* GeF4 adsorbed on α-cristobalite SiO2(101) with 4.9 single silanols per nm², coverage 0.61 per nm², intact: r2SCAN+rVV10 (remark: this method missed its lab check; at best metastable, as a reacted form is lower in r2SCAN+rVV10) adsorption energy, negative when adsorption is favourable -0.64 eV
* CH3 adsorbed on Si(100)-(2×1), with one H on each dimer atom, coverage 0.85 per nm², intact: ωB97M-V//r2SCAN+rVV10 (remark: not checked against measurements; at best metastable, as a reacted form is lower in r2SCAN+rVV10; a bond of the surface opens) adsorption energy, negative when adsorption is favourable -1.12 eV
* Hacac adsorbed on Rh(111), Hacac: acetylacetone (enol): optB88-vdW//rev-vdW-DF2 (remark: the same calculation in rev-vdW-DF2 missed its lab check) surface binding energy of the adsorbate, Eb (negative if bound) -1.57 eV, ΔE_form with CH₄, H₂O and H₂ gases as the energy reference 3.66 eV
* Pd(111) with adsorbed NH₃ and no other surface species or termination layer, undissociated, 0.95 molecules/nm²: rev-vdW-DF2 (remark: the same calculation in r2SCAN+rVV10 missed its lab check) adsorption energy, negative when adsorption is favourable -0.99 eV
* Hf(NMe2)4 adsorbed on β-Si3N4(0001) with 6.0 F and 6.0 NH per nm², undissociated, 0.67 molecules/nm²: RPA@PBEsol//r2SCAN+rVV10 (remark: not checked against measurements) adsorption energy, negative when adsorption is favourable -0.40 eV
* AlH2(N(CH3)2) adsorbed on Mo(110): optB88-vdW//rev-vdW-DF2 (remark: the same calculation in rev-vdW-DF2 missed its lab check) surface binding energy of the adsorbate, Eb (negative if bound) -3.07 eV, formation energy referenced to solid Al and gas-phase CH₄, NH₃ and H₂ -0.92 eV
* H₂O on AlN(101̄0) capped by one F per surface Al and one H per surface N, undissociated, 1.08 molecules/nm²: ωB97M-V//r2SCAN+rVV10 (remark: not checked against measurements) adsorption energy, negative when adsorption is favourable -0.67 eV
* Ni(111) with adsorbed CF₂ and no other surface species or termination layer, undissociated, 1.20 molecules/nm²: vdW-DF2 (remark: the same calculation in r2SCAN+rVV10 missed its lab check) adsorption energy, negative when adsorption is favourable -1.89 eV
* vinyltrimethylsilane adsorbed on hydroxylated α-Al2O3(0001), with 15.3 bridging OH per nm², coverage 0.73 per nm², intact: rev-vdW-DF2//r2SCAN+rVV10 (remark: not checked against measurements) adsorption energy, negative when adsorption is favourable -0.51 eV
* CH₄ on chlorinated monoclinic HfO₂(1̄11) with 2.3 terminal and 6.9 bridging Cl per nm², undissociated, 0.76 molecules/nm²: rev-vdW-DF2//r2SCAN+rVV10 (remark: not checked against measurements) adsorption energy, negative when adsorption is favourable -0.14 eV
* benzene adsorbed on bare Ir(111), undissociated, 0.98 molecules/nm²: r2SCAN+rVV10 (remark: this method missed its lab check) adsorption energy, negative when adsorption is favourable -2.41 eV
* Ti(CH3CH(CH3)O)4 adsorbed on Si-terminated C54-TiSi2(111) precovered with 8.8 Si per nm², supercell area of 1.82 nm²: rev-vdW-DF2 (remark: this method missed its lab check on clean surfaces; the search may have missed a lower arrangement of the layer) surface binding energy of the adsorbate, Eb (negative if bound) -1.76 eV